formula & symmetry & system & method & remark & surface energy [J/m²] \\
\hline
Al$_2$ScSi$_2$ & #164 & (0001) surface, 18.5 Å slab & HSE06 & doubtful: it includes the strain energy of another functional's geometry & 1.02 \\
GaCo$_2$Ge$_2$ & #164 & (0001) surface, 9.4 Å slab & MACE-MPA-0 (machine-learned potential) & - & 0.98 \\
CuAgYLa & #216 & (110) surface, 10.2 Å slab & MS-PBEl & doubtful: it includes the strain energy of another functional's geometry & 0.85 \\
MnTaTi$_2$ & #123 & (110) surface, 4.2 Å slab & HSE06 & doubtful: it includes the strain energy of another functional's geometry & 2.42 \\
Sn$_2$Au$_4$La$_3$ & #12 & (010) surface, 4.7 Å slab & r²SCAN & - & 1.02 \\
CsICl$_6$ & #166 & (11$\bar{2}$0) surface, 15.0 Å slab & r2SCAN+SOC & doubtful: it includes the strain energy of another functional's geometry & 0.04 \\
InAu$_2$Ni & #139 & (100) surface, 4.0 Å slab & r²SCAN & - & 0.90 \\
GaIn$_4$As$_3$Sb$_2$ & #8 & (010) surface, 4.4 Å slab & PET-OMAD-S+D3(BJ) (machine-learned potential) & - & 0.64 \\
Nb$_6$CN$_2$ & #162 & (10$\bar{1}$0) surface, 4.6 Å slab & PET-OMat-S (machine-learned potential) & - & 2.35 \\
Nb$_3$Ti$_2$N$_5$ & #12 & (010) surface, 8.6 Å slab & r2SCAN+SOC & doubtful: it includes the strain energy of another functional's geometry & 1.29 \\
Mg2Y3Au3In & Amm2 & (010) surface, 13.0 Å film & r²SCAN & - & 1.42 \\
MnMgSi & #129 & (100) surface, 3.8 Å slab & r²SCAN & doubtful & 1.31 \\
Al$_3$Co$_2$Fe & #123 & (110) surface, 8.0 Å slab & PBEsol & - & 2.45 \\
ZnPtSr & #187 & (11$\bar{2}$0) surface, 8.6 Å slab & r2SCAN+rVV10 & - & 1.09 \\
Ni$_2$V$_3$ & #139 & (110) surface, 7.0 Å slab & MEAM (force field) & - & 2.16 \\
Ir$_3$Fe$_2$ & #166 & (0001) surface, 10.6 Å slab & r²SCAN & - & 1.82 \\